HISS predicts that a near-interface V_N–F defect in the Al2SiO5/GaN(0001) stack (0.8 Å into the GaN from interface 2, the N face, (000-1), of GaN against Al2SiO5) (remark: one site in one model; shallow levels aren't counted; includes a wider rearrangement of the stack; its depth differs with its charge) has a stable defect charge at E_F − E_V = 0, with E_V that of GaN of 2 e and a stable charge state for the Fermi level at the GaN conduction band minimum of 0.00 e.